formula; symmetry; case; method; remark; result
an extra Ni atom in amorphous La2Si2O7; -; charge 0, mean over cells; r²SCAN; a learned potential made the glass; "atoms-in-molecules charge of Ni in the pre-migration state 0.18 e; total magnetisation at the starting point of the migration path 0.0 μB; distance between Ni and the closest neighboring atom in the initial configuration for migration 1.80 Å; strain energy of the glass in the initial state of migration 0.53 eV"
quartz (silica); P3221; hafnium on the silicon site next to nitrogen on the oxygen site, charge +2, spin 1/2, about C1 symmetry, nucleus: N with 1 O at 1.32 Å, 1 Si at 1.80 Å and 1 Hf at 2.15 Å, part of the defect and with the most spin; r²SCAN on HSE06 geometries; in a test radical the isotropic part was over 25% off the all-electron value; "¹⁴N isotropic hyperfine coupling constant 46.0 MHz; nitrogen-14 anisotropic hyperfine parameter (A∥ − a)/2 32.0 MHz"
MoO2Cl2 on the unpassivated, W-terminated (0001) surface of WC; -; adsorbed as the whole molecule, 1.14 per square nanometre; r²SCAN+rVV10; "partly dissociated, with a bond stretched by over 18%; at best metastable, as a reacted form is lower in r2SCAN+rVV10"; "adsorption-induced deformation energy of the surface 0.43 eV; ΔE_def of the adsorbate 4.35 eV; E_int between the deformed adsorbate and surface -9.20 eV; nonlocal dispersion component of E_ads -0.66 eV; change in zero-point vibrational energy on adsorption 0.02 eV; highest-frequency harmonic mode of the adsorbate 721 cm-1"
Re diffusion along the coincidence interface of Mo(001) with TiN(001); -; 8:9 heterointerface supercell, azimuthal angle 45°, misfit strain of -0.7% and -0.7% accommodated in TiN; r²SCAN; "this method missed its lab check; an idealized interface"; "migration barrier of the Re_Mo–V_Mo complex in the [010] direction 2.38 eV; migration barrier of the Re_Mo–V_Mo complex in the [-100] direction 2.38 eV; E_m^[010] (Re interstitial/interstitialcy) 2.33 eV; E_m^[-100] (Re interstitial/interstitialcy) 2.33 eV"
amorphous 10:1:1 indium-gallium-zinc oxide; -; "In atom (bonded to 5 O; 3.94 Å from the defect) at an O vacancy (charge 0; the missing O was bonded to 4 In; nearest metals In at 1.8 Å, In at 2.0 Å, In at 2.4 Å, In at 2.7 Å and In at 3.9 Å)"; LAK on r²SCAN geometries; "such values missed their lab check, which had only other elements; a learned potential made the glass"; ¹¹⁵In C_Q -134 MHz
hexagonal lanthanum oxide; P-3m1; silicon on the lanthanum site next to a lanthanum monovacancy, charge -1, spin 1/2, about C1 symmetry, nucleus: Si with 4 O at 1.63 to 1.68 Å and 1 La at 3.25 Å, part of the defect, 3.85 Å from the atom with the most spin; DD-PBE0 on HSE06 geometries; this charge is never the stable one; Voronoi atomic spin population ρ 0.000 electrons
amorphous 3:1:1 indium-gallium-zinc oxide; -; O atom (neighbours Ga at 2.09 Å (which has 5 O), In at 2.18 Å (5 O), In at 2.18 Å (6 O), Zn at 2.29 Å (4 O), In at 2.29 Å (6 O)), pristine, quenched model 7, 1 eV broadening, energies calibrated against the measured ZnO peak; r²SCAN with a full core hole; "not checked against measurements; a learned potential made the glass"; "O K-edge absorption cross section at the 1st of 4 peaks 1.12 Mb; O K-edge XANES peak height (absolute cross section, 2nd of 4 peaks) 0.72 Mb; σ_abs at the 3rd of 4 O K-edge peaks 0.61 Mb; O K-edge NEXAFS peak height (absolute cross section, 4th of 4 peaks) 0.49 Mb"
clean Ti(0001); -; ordered monolayer of the thiol C6H6S (R-SH → RS* + ½ H2, R = phenyl), areal density 3.37 nm⁻², 1-molecule supercell; BEEF-vdW on rev-vdW-DF2 geometries; "not checked against measurements; r2SCAN+rVV10's magnetism here may be an artefact"; work function of the unfunctionalized surface 4.53 eV
amorphous In2O3; -; O atom (bonded to 4 In at 2.10 to 2.49 Å) (the lower in coupling of 2 such), undefected host, quenched structure no. 6; r²SCAN; "such values missed their lab check; a learned potential made the glass"; "C_Q(¹⁷O) 2.42 MHz; electric-field-gradient (EFG) asymmetry η 0.80"
wurtzite gallium nitride; -; zinc on the gallium site next to a fluorine interstitial defect, charge -1, spin 1/2, about Cs symmetry, nucleus: Ga with 4 N at 1.89 to 1.96 Å, 1.89 Å from the atom with the most spin; HSE; the isotropic part lacks core polarization; "A_iso(⁶⁹Ga) -103 MHz; dipolar hyperfine coupling T(⁶⁹Ga) (A∥ = A_iso + 2T) 2.56 MHz"
a shorted capacitor of tetragonal (P4mm) PbTiO3 (001) between Fe(001) electrodes; -; 17 cation planes thick, ending in TiO2, bcc Fe strained to fit the film, abrupt single-domain model, planes counted from the interface that the polarization points away from; r²SCAN+rVV10; not checked against measurements; "out-of-plane component of the cation–anion relative polar displacement for cation layer 1 0.36 Å; out-of-plane component of the cation–anion relative polar displacement for cation layer 2 0.40 Å; out-of-plane component of the cation–anion relative polar displacement for cation layer 3 0.32 Å; out-of-plane component of the cation–anion relative polar displacement for cation layer 4 0.42 Å; out-of-plane component of the cation–anion relative polar displacement for cation layer 5 0.31 Å; out-of-plane component of the cation–anion relative polar displacement for cation layer 6 0.42 Å"
tin at the Σ5 (001) twist grain boundary in face-centered cubic iridium; -; areal solute density 1/0.74 nm⁻²; r²SCAN; not checked against measurements; free-surface segregation energy, ΔE_seg^FS, relative to substitutional solute in bulk Ir, with the solute where cleavage leaves it (negative = segregation favored) -2.47 eV